First-principles data

orthorhombic Hf2Zr4AgHg [Pmmm] by r2SCAN+rVV10 -> shear modulus 59 GPa, modulus of elasticity 150 GPa
tetragonal Rb3MoO5 [I4/mcm] by r2SCAN+U -> shear modulus 14 GPa, modulus of elasticity 35 GPa
orthorhombic MnCu5Sn2 [Amm2] by DFT-r2SCAN -> shear modulus 42 GPa, modulus of elasticity 113 GPa
orthorhombic Y2CrO6 [Pnma] by DFT-r2SCAN -> shear modulus 32 GPa, modulus of elasticity 83 GPa
monoclinic tellurium(IV) oxide [P21/c] by DFT-r2SCAN -> shear modulus 20 GPa, modulus of elasticity 48 GPa; vs lab value: TeO2 (P41212): Young's modulus = 45 GPa; TeO2 (tetragonal, P41212): shear modulus = 20.42 GPa (293 K, Hill average from single-crystal constants, ultrasonic pulse)
TiW4C5 [P63/mmc] by DFT-r2SCAN -> shear modulus 276 GPa, modulus of elasticity 664 GPa
CsW6N9 [P-62m] by DFT-r2SCAN -> shear modulus 54 GPa, modulus of elasticity 141 GPa
orthorhombic Li2MgBr4 [Fmmm] by r2SCAN+rVV10 -> shear modulus 18 GPa, modulus of elasticity 45 GPa
rhombohedral Ag6Mo2O9 [R-3m] by DFT-r2SCAN -> shear modulus 9 GPa, modulus of elasticity 27 GPa
monoclinic NaCu3Zr2O6 [C2/m] by DFT-r2SCAN -> shear modulus 37 GPa, modulus of elasticity 99 GPa
monoclinic Li3In3SiTe4Se4 [P2] by r2SCAN+rVV10 -> shear modulus 13 GPa, modulus of elasticity 34 GPa
orthorhombic SrIrSb [Pnma] by r2SCAN+rVV10 -> shear modulus 39 GPa, modulus of elasticity 104 GPa
hexagonal Zr6Fe9Al2Si [P63/mcm] by DFT-r2SCAN -> shear modulus 84 GPa, modulus of elasticity 209 GPa
La2TiO5 [Pnma] by r2SCAN+U -> shear modulus 53 GPa, modulus of elasticity 138 GPa
LaPtGe [I41md] by DFT-PBEsol -> shear modulus 31 GPa, modulus of elasticity 86 GPa
tetragonal Ta8NiPd [P4/mmm] by DFT-r2SCAN -> shear modulus 58 GPa, modulus of elasticity 159 GPa